We ran transition-state theory on rev-vdW-DF2//r2SCAN+rVV10 (no better than guessing on published processes) on the initial uptake of (2,4-dimethylpentadienyl)(ethylcyclopentadienyl)ruthenium after the inhibitor aniline (100 Pa; a full layer wherever it stays) on bare Ru(0001) vs. a-SiO2 (4.1 OH/nm²) (precursor at 10 Pa) (remark: this method missed its lab check on sticking probabilities; first steps on ideal surfaces, not a film's selectivity; one patch of a glass that a learned potential made; the limits are for a further step that takes 1 s or no time; the slab has a lower form; this approach missed its lab check on selectivity; uptake on Ru(0001) may be too high; uptake on SiO2 is rough) and found that its minimum log10 ratio of the uptake rate on Ru(0001) to that on SiO2 at 150 °C is 0.1 and its upper bound on log10 of the uptake-rate ratio, Ru(0001) to SiO2, at 150 °C is 9.5.